DFT results

Q: What does r2SCAN+rVV10 give for the reaction Al-O + H2O → Al-OH + H-O of one molecule with one Al-O bond in glassy LaAlO₃ (at one 1.78 Å bond picked as typical, with the attacked Al bonded to 4 O, and the leaving O to 2 Al and 1 La at angles of 114° and 122° to the bond) (remark: not checked against measurements; a learned potential made the glass; other bonds change too; the search is unsure in glasses with a metal)?
A: The ΔE(free molecule + empty glass → pre-reaction complex) is -0.48 eV.

Q: What does r2SCAN+rVV10 give for the reaction Zn-O + HF → Zn-F + H-O of one molecule with one Zn-O bond in glassy Zn₂SiO₄ (at one 1.95 Å bond picked as typical, with the attacked Zn bonded to 4 O, and the leaving O to 1 Si and 2 Zn at angles of 109° and 135° to the bond) (remark: not checked against measurements; a learned potential made the glass; the search is unsure in glasses with a metal)?
A: The ΔE(free molecule + empty glass → pre-reaction complex) is -0.41 eV.